MVS run on CaAg2SiS4 (space group I222) finished: calculated smallest valence-to-conduction band gap at the same k-point = 1.641 eV
WC run on tantalum tungsten rhenium phosphide TaW₂ReP₄ (space group P-6m2, #187) finished: near-Fermi-level density of states (DOS, window half-width ≈ 0.2 eV) = 0.469 states/eV per atom
HSE run on AgO₄PZn (space group I-4, #82), biaxial ε∥ = +0.8%, (001) plane finished: calculated smallest valence-to-conduction band gap at the same k-point = 4.331 eV, strain energy = 0.371 meV atom⁻¹, mean in-plane normal stress in the tension-positive convention = 0.514 GPa
GGA-PBEsol run on Ag-Al compound AgAl₃ (space group Pmmm, #47) finished: average volume per atom = 16.3 A^3/atom
PBEsol+U run on SrUO4 (space group R-3m) finished: average volume per atom = 13.5 A^3/atom
DFT-LDA run on Pb3SeTe2 (space group Immm), +2% biaxial strain in the (001) plane finished: average volume per atom = 32.0 A^3/atom
HISS run on As₃BGa₂ (space group Imm2, #44) finished: calculated band gap = 1.53 eV
GGA-PBEsol run on half-Heusler AsIrTi, biaxial ε∥ = +0.5%, (001) plane finished: strain energy = 0.535 meV atom⁻¹, mean in-plane normal stress in the tension-positive convention = 1.063 GPa